Simulation summary

Formula & Case & Functional & Remark & Isotropic part of the zinc-67 hyperfine coupling [MHz] & ⁶⁷Zn anisotropic hyperfine constant b (A∥ = a + 2b) [MHz] \\
\hline
OZn & N_O-Ag_Zn pair, charge -1, spin 1/2, about C3v symmetry, nucleus: Zn with 4 O at 1.97 to 2.01 Å, 2.96 Å from the atom with the most spin & DD-PBE0 on HSE06 geometries & the isotropic part lacks core polarization & -2.31 & 0.31 \\